Simulation summary

Crystal	Case	Method	Remark	Vacancy exchange barrier with a neighboring Ru vacancy [eV]
P substituted at the Ru position in non-crystalline Ru₃₇Ta₃₇N₂₆	mean over sites	PBEsol on r2SCAN geometries	not checked against measurements; a learned potential made the glass; only 2 sites gave a value; sites were chosen for an easy hop of the host's atom	1.29
Bi substituted at the Ru position in non-crystalline Ru₅₀Ta₅₀	mean over sites	RPBE on r2SCAN geometries	not checked against measurements; a learned potential made the glass; only 1 site gave a value; sites were chosen for an easy hop of the host's atom	0.44
Y substituted at the Ru position in non-crystalline Ru₇₀Ta₃₀	mean over sites	PBEsol on r2SCAN geometries	not checked against measurements; a learned potential made the glass; only 1 site gave a value; sites were chosen for an easy hop of the host's atom	0.22